{"formula": "acetic acid adsorbed on GaN(10-10), with one NH2 on each top Ga and one H on each top N", "case": "coverage 1.01 per nm², intact", "xc": "r2SCAN+rVV10", "remark": "at best metastable, as a reacted form is lower in r2SCAN+rVV10", "shortest O-H···N hydrogen bond length, from adsorbate H to acceptor N [Å]": 1.43, "largest O-H bond length change upon adsorption [Å]": 0.148, "largest C-O bond length change upon adsorption [Å]": -0.057, "largest Δd(C-C) on adsorption [Å]": 0.008}